DFT results

Crystal	Space group	Case	Method	Result
orthorhombic Si2CGe	#31	(001) biaxial strain, ε = +1.5%	r²SCAN	N(E) within ~0.2 eV of EF 0.167 states/eV per atom
NiCu	Pm-3m	-	LDA	mean carrier speed at the Fermi energy 2.177 10⁵ m/s; maximum local spin moment 0.001 μB